DFT results

the P adatom on the Sc-terminated ScSi(010) surface (b > a > c, P at 1.7 atoms nm⁻², global-minimum site) was studied in rev-vdW-DF2, where its ν_min(P) (lowest of 3 modes, fixed host) equals 140 cm⁻¹, its ν_mid(P) (middle of 3 modes, fixed host) equals 158 cm⁻¹ and its P vib. freq. (fixed host, max. of 3 modes) equals 342 cm⁻¹.